compound  symmetry  case  theory  remark  result
Au4Cu  I4/mmm  -  DFT (PBEsol)  -  lowest ω_opt(Γ) (< 0 if imaginary) 49.13 cm^-1
Zn₂AuHf  #71  -  DFT (PBEsol)  -  cell volume per atom 15.9 A^3/atom
TiIr2Al  I4/mmm  -  PET-OMat-S (machine-learned potential)  -  B_0 226 GPa
Ti₄BN₃  #166  -  DFT (PBEsol)  -  formation energy per atom -1.56 eV atom⁻¹
B₃PAsSb  #156  uniaxial strain ∥ [0001]: +1.6%  r2SCAN meta-GGA  -  cell volume per atom 14.6 A^3/atom
AgCu₅  #216  -  MACE-MPA-0 (machine-learned potential)  -  formation energy per atom 0.12 eV atom⁻¹
Na2MnSnS4  I-4  +3% biaxial strain in the (001) plane  r²SCAN+rVV10  doubtful: it relaxed to a cell whose proportions differ from the given one's by over 8%  cell volume per atom 24.3 A^3/atom
PtAl4Sn  P4/mmm  -  DFT (PBEsol)  -  cell volume per atom 19.7 A^3/atom